First-principles data

[PBEsol on HSE06 geometries] wurtzite AlN (P63mc), Ca on Al's site next to Sc on Al's site, charge 0, spin 1/2, about C1 symmetry, nucleus: Al with 4 N at 1.86 to 1.90 Å, 1.9 Å from the atom with the most spin (remark: the isotropic part lacks core polarization): a_iso(²⁷Al) = -19.2 MHz, ²⁷Al dipolar hyperfine coupling b (A_∥ = a_iso + 2b) = 0.43 MHz